[r2SCAN+rVV10 with HSE06 band edges] P213 FeSi(110) on F-43m CdSe(110): ΔE_v (FeSi relative to CdSe) = 1.18 eV, ΔE_c (FeSi relative to CdSe) = 1.25 eV